Computed values

1. zinc blende MgS, neutral Mg monovacancy (VMg), 54-atom cell, Mg-rich: PBEsol formation enthalpy 6.20 eV
2. trigonal ordered Mg0.25Cd0.75Se [P3m1], neutral Mg monovacancy (VMg), 32-atom cell, from the pure elements: PET-OMat-S (machine-learned potential) formation enthalpy 4.48 eV